{"formula": "AcCd₅", "sg": "P6/mmm, No. 191", "xc": "r2SCAN", "reflectance (450 nm) [%]": 68, "reflectance (550 nm) [%]": 69, "reflectance (633 nm) [%]": 64, "reflectance (650 nm) [%]": 63}
{"formula": "Sr₄Bi₃", "sg": "I4̄3d, No. 220", "xc": "r2SCAN+rVV10", "reflectance (450 nm) [%]": 39, "reflectance (550 nm) [%]": 35, "reflectance (633 nm) [%]": 26, "reflectance (650 nm) [%]": 24}
{"formula": "TaNb", "sg": "Cmmm, No. 65", "xc": "r2SCAN", "reflectance (450 nm) [%]": 49, "reflectance (550 nm) [%]": 44, "reflectance (633 nm) [%]": 49, "reflectance (650 nm) [%]": 52}
{"formula": "BaPt₂BiSb", "sg": "P2₁/m, No. 11", "xc": "r2SCAN+rVV10", "reflectance (450 nm) [%]": 39, "reflectance (550 nm) [%]": 44, "reflectance (633 nm) [%]": 48, "reflectance (650 nm) [%]": 49}